First-principles data

When MgZr8 (space group I4/mmm) is calculated with r²SCAN, the absorption of a small sphere in water (400 to 700 nm) is 15 μm²/μm³ and the absorption of a small sphere in water (700 to 1350 nm) is 4.5 μm²/μm³.